First-principles data

| Crystal | Space group | Theory | Bulk modulus [GPa] |
|---|---|---|---|
| Ta3Pd2 intermetallic | I4/mmm, No. 139 | DFT-PBEsol | 219 |